Simulation summary

According to DFT (PBEsol), Au2BaSiSe4 in No. 23 has a bulk modulus of 33 GPa.
According to DFT (PBEsol), BaPd2Au in R-3m has a bulk modulus of 61 GPa.
At the PET-OMat-S (machine-learned potential) level, BiSnIn in No. 107 shows a bulk modulus of 43 GPa.
According to PET-OMat-S (machine-learned potential), CdZn3Se4 in I-42m has a bulk modulus of 52 GPa.
At the PET-OMat-S (machine-learned potential) level, Y2NiGe2 in C2/m shows a bulk modulus of 90 GPa.
At the HSE06+D3(BJ) level, AsSeCl in No. 156 shows a bulk modulus of 35 GPa.
At the SevenNet-0 (machine-learned potential) level, AgMnSe2 in P-3m1 shows a bulk modulus of 62 GPa.
According to DFT (PBEsol), RbKBi2O4 in C2 has a bulk modulus of 28 GPa.
According to MACE-MPA-0 (machine-learned potential), ordered LaCu2As0.5P1.5 in No. 38 has a bulk modulus of 90 GPa.
At the DFT (PBEsol) level, Mg3TiNi4 in P4/mmm shows a bulk modulus of 105 GPa.
According to PET-OMat-S (machine-learned potential), Mg6Te5Se in No. 12 has a bulk modulus of 49 GPa.
At the MACE-MPA-0 (machine-learned potential) level, Pb6SSe5 in C2/m shows a bulk modulus of 44 GPa.
According to DFT (PBEsol), GaNa3I4 in No. 139 has a bulk modulus of 18 GPa.
At the DFT (PBEsol) level, ordered VMoSi3.5Ge0.5 in No. 8 shows a bulk modulus of 197 GPa.
According to DFT (PBEsol), AgZrHfMg in No. 99 has a bulk modulus of 83 GPa.
At the PET-OMat-S (machine-learned potential) level, La2Ni3Si2 in C2/m shows a bulk modulus of 97 GPa.